{"formula": "tetragonal gallium(III) arsenate", "sg": "I41/amd, No. 141", "observed": "GaAsO4 (P3121): formation enthalpy = -240.6 kcal/mol (298 K)", "xc": "HSE", "remark": "doubtful: it includes the strain energy of another functional's geometry", "formation enthalpy [eV atom⁻¹]": -1.34}
{"formula": "monoclinic YInGaAlAs4", "sg": "Pm, No. 6", "xc": "r²SCAN", "CBM effective mass [m0]": 0.12}
{"formula": "rhombohedral AlSc3GaN5", "sg": "R3m, No. 160", "xc": "r²SCAN", "lowest optical phonon frequency at Γ (imaginary shown as negative) [cm-1]": 102.4, "κph(300 K) perpendicular to the c axis [W/mK]": 7.857}
{"formula": "ZrNbTiN3", "sg": "P-3m1", "xc": "optB86b-vdW", "near-Fermi-level density of states (DOS, window half-width ≈ 0.4 eV) [states/eV per atom]": 0.328}
{"formula": "monoclinic TlSbF4", "sg": "C2, No. 5", "case": "under biaxial strain of -2% in the (001) plane", "xc": "MACE-MPA-0 (machine-learned potential)", "remark": "without LO-TO splitting", "highest phonon wavenumber at q = 0 (without LO–TO splitting) [cm-1]": 480}
{"formula": "cubic Pd3Ag", "sg": "Pm-3m, No. 221", "case": "-2.25% biaxial strain in (001), no Poisson relaxation", "xc": "r²SCAN", "lowest optical phonon frequency at Γ (imaginary shown as negative) [cm-1]": 149.6}
{"formula": "orthorhombic Pd5Mn", "sg": "Cmmm, No. 65", "xc": "optB86b-vdW", "near-Fermi-level density of states (DOS, window half-width ≈ 0.2 eV) [states/eV per atom]": 1.145, "spin polarization P close to the Fermi level [%]": 11.18, "maximum local spin moment [μB]": 3.857}
{"formula": "orthorhombic Rh3Pd3Zn3InGa2", "sg": "Cmm2, No. 35", "xc": "r²SCAN", "In–neighbour distance averaged over the 14 closest atoms [Å]": 2.844}